According to DFT (LDA), halite-type Al0.67Sc0.33N with gadolinium replacing 12.5% of the host cations (zero external stress, random alloy modelled by one Al26Sc16Gd6N48 SQS) (remark: the same calculation in HSE06 missed its lab check; 4f levels left out) has a theoretical band gap (counting any defect levels) of 0.69 eV.
At the HSE06 on r2SCAN+rVV10 geometries level, a bilayer van der Waals heterostructure of SnS2 on GaS with parallel AbbA BcA stacking (site order bottom to top, uppercase = anion, coherently strained layers) (remark: not checked against measurements) shows a theoretical band gap of 1.79 eV.
According to DD-PBE0 on r2SCAN+rVV10 geometries, oxygen-deficient Sc-doped rutile TiO2 (2 Ti-site Sc and 1 O vacancy in 8 f.u.) ((110) film commensurately strained to a SnO2 substrate, minimum-energy configuration among those examined, Cm symmetry) (remark: not checked against measurements; for one orientation of the dopants) has a theoretical band gap of 3.71 eV.
According to DFT (LDA), zinc blende ZnO with Mg on 50% of the cation sites (stress-free, one quasi-random Zn24Mg24O48 cell) (remark: the same calculation in HSE06 missed its lab check) has a theoretical band gap (counting any defect levels) of 1.91 eV.